Computed values

* amorphous In-Ga-Zn-O (In:Ga:Zn = 3:1:1), In atom (bonded to 5 O at 2.09 to 2.30 Å), pristine, quenched model 3: r2SCAN with semicore states (remark: such values missed their lab check, which had only other elements; a learned potential made the glass) quadrupole coupling constant C_Q of ¹¹⁵In 147 MHz
* [Ga(NH3)(OH)(H2O)4]²⁺(aq), octahedrally coordinated, singlet spin state: B3LYP-D4/C-PCM with no outer waters highest harmonic vibrational frequency 3818 cm^-1